Computed values

Ge1 Nb1 Pt1 (Pnma, no. 62), (001) slab, 7.5 Å thick layer | r²SCAN+SOC | work function: 4.47 eV